Computed values

r2SCAN + SOC run on SeS in C2, #5, hole transport finished: Seebeck coefficient α for a doping density of 1e+18/cm³ at 600 K = 649 μV K⁻¹, Seebeck coefficient α for a doping density of 1e+19/cm³ at 600 K = 451 μV K⁻¹, Seebeck coefficient α for a doping density of 1e+20/cm³ at 600 K = 259 μV K⁻¹, Seebeck coefficient α for a doping density of 1e+21/cm³ at 600 K = 108 μV K⁻¹
r²SCAN run on Cu3TaTeSe2S in Cm, #8 (remark: without LO-TO splitting) finished: maximum zone-center phonon frequency (no LO-TO splitting) = 403 1/cm
r²SCAN run on Sr2LuIrO6 in P21/c, #14, temp. 600 K finished: frequency at which the normalised accumulated lattice thermal conductivity reaches 50% = 57 1/cm, frequency at which the normalised accumulated lattice thermal conductivity reaches 90% = 173 1/cm
r2SCAN and HSE06 run on BaCuV2O7 in Pnma, #62 finished: largest ωLO among the polar modes = 1059 1/cm